Computed values

| formula | symmetry | system | functional | remark | result |
|---|---|---|---|---|---|
| single oxygen vacancy flanked by 2 N that substitute for 2 O, near the interface of amorphous SiO2 on amorphous InGaZnO4 | - | 0.7 Å deep in a-InGaZnO4, measured from interface 2 | hybrid DFT (HSE06) | one site in one model; its depth differs with its charge; this method missed its lab check | transition level above valence band of amorphous InGaZnO4 (+2/+1) 0.98 eV |
| O interstitial at SiO2/4H-SiC interfaces on the two polar faces | - | 0.7 Å into the amorphous SiO2 from interface 1, the Si face, (0001), of 4H-SiC against SiO2, bonded to 1 C + 1 Si at charge +2, bonded to 1 Si at charge -2 | hybrid DFT (HSE06) | one site in one model; this method missed its lab check | transition level above valence band of 4H-SiC (+2/0) 0.56 eV; transition level below conduction band of 4H-SiC (+2/0) 2.58 eV; transition level above valence band of amorphous SiO2 (+2/0) 2.77 eV; transition level below conduction band of amorphous SiO2 (+2/0) 4.70 eV |
| HfZrO4 | Pc | Cr on Hf's site, polar orthorhombic phase, Hf and Zr in alternate (001) planes, charge -2, spin 2, about C1 symmetry, nucleus: Zr with 7 O at 2.05 to 2.24 Å, 3.39 Å from the atom with the most spin | hybrid DFT (HSE06) | hardly checked against measurements for such a metal; the isotropic part lacks core polarization | axial ⁹¹Zr hyperfine coupling b (A∥ = a + 2b) -0.19 MHz |
| amorphous Ga-Zn oxide (Ga:Zn = 1:5) | - | O atom (bonded to 1 Ga and 3 Zn; 3.02 Å from the defect) at interstitial H (charge +1; as a hydroxyl; nearest metals Zn at 2.4 Å, Zn at 2.5 Å, Zn at 2.5 Å, Zn at 2.6 Å and Zn at 2.8 Å) | DFT (r2SCAN) | such values missed their lab check; a learned potential made the glass; includes a lasting rearrangement of the glass; the sign means little, as η is near 1 | quadrupole coupling C_Q of ¹⁷O -2.61 MHz; field-gradient asymmetry η 0.90 |
| 4H-silicon carbide | P6_3mc | Sc(Si)–Mg(Si), 4H crystal, complex on hexagonal (h) and cubic (k) silicon sites, Q = 0, electron spin 3/2, roughly Cs geometry | DD-PBE0 on HSE06 geometries | such values missed their lab check; the ground state is unsure; not corrected for spin contamination; values under 150 MHz may be the supercell's; D's sign means little | zero-field splitting D (spin-spin part only) -231 MHz; size of the zero-field splitting E (spin-spin part only) 75 MHz |
| clean Si(100)-p(2×2) surface with asymmetric dimers | - | I atom (bonded to Ti) of intact adsorbed TiI4, adsorption density 0.85 nm⁻² | r2SCAN+rVV10 | at best metastable, as a reacted form is lower | bond length I-Ti 2.63 Å; height above the adsorbate-free surface's top heavy atom 4.7 Å |
| reaction MoH2Cp2* → MoH2(Cp)* + (Cp)* on Mo(110) precovered with 1.1 (Cp) per nm² | - | slab cell with a surface area of 1.75 nm² | optB88-vdW//rev-vdW-DF2 | the same calculation in rev-vdW-DF2 missed its lab check on clean surfaces' barriers; an adsorbate's ring lies on the surface, and has nearly left its metal; it may split as it lands | activation barrier from the adsorbed reactant 0.17 eV |
| entrance-channel complex of the protolysis TaI5(g) + (CH3)2NNH2(g) → Ta(CH3N(CH3)NH)I4(g) + HI(g) | - | 2S+1 = 1 | ωB97X-D3(BJ) | - | H-I distance (bond that the reaction forms) 2.83 Å; H-I Mayer bond order (bond that the reaction forms) 0.00 |
| reaction CHCHCHCHCCHCH* → CHCHCHCHC* + C2H2* on Al/Cu-terminated η2-CuAl(001) (axes b < c < a) | - | - | rev-vdW-DF2 | this method missed its lab check; the surface itself rearranges; only an estimate, as no saddle converged | activation barrier from the adsorbed reactant 1.88 eV |
| elementary step WCl5* → WCl4* + Cl* on tetragonal WSi2(112) (Si termination) with CH3 pre-adsorbed at 4.8 per nm² | - | slab cell with a surface area of 1.24 nm² | harmonic transition-state theory on r2SCAN+rVV10//rev-vdW-DF2 | the same calculation in rev-vdW-DF2 missed its lab check on clean surfaces' barriers; an adsorbed state may be short-lived; the surface itself rearranges; the layer rearranges into a higher form than its reference, and a lower one may exist; getting through the layer probably has a higher barrier; may be too fast, as any rise to the separated fragments isn't counted | log10 of the forward rate constant in s⁻¹ (200 °C) 1.6; log10 of the forward rate constant in s⁻¹ (300 °C) 3.4; log10 of the forward rate constant in s⁻¹ (400 °C) 4.7 |
| bromellite (beryllium oxide) | - | V(O) defect, overall spin moment 1 μB when the defect charge is -1, 0 μB when it is -2 | DD-r2SCAN | one charge is never the lowest (negative U); a lower electronic state was found; such values missed their lab check | relaxation energy (charge -1, from the geometry of charge -2) 1.97 eV; Huang Rhys factor (charge -1, from the geometry of charge -2) 31; effective phonon energy (charge -1, along the -1/-2 configuration coordinate) 58 meV; relaxation energy (charge -2, from the geometry of charge -1) 2.24 eV; Huang Rhys factor (charge -2, from the geometry of charge -1) 35; effective phonon energy (charge -2, along the -1/-2 configuration coordinate) 58 meV |
| amorphous gallium zinc oxide with an atomic Ga:Zn ratio of 5:1 | - | H atom (of a hydroxyl; nearest O at 0.997 and 1.57 Å; its O has Ga at 1.88 Å (which has 4 O), Ga at 1.91 Å (5 O)) at interstitial H (charge +1; as a hydroxyl; nearest metals Ga at 2.5 Å, Ga at 2.6 Å, Ga at 2.6 Å, Ga at 2.7 Å and Ga at 3.3 Å) | LAK on r2SCAN geometries | such values missed their lab check, which had only other elements; a learned potential made the glass; includes a lasting rearrangement of the glass | quadrupole coupling C_Q of ²H 0.193 MHz; field-gradient asymmetry η 0.05 |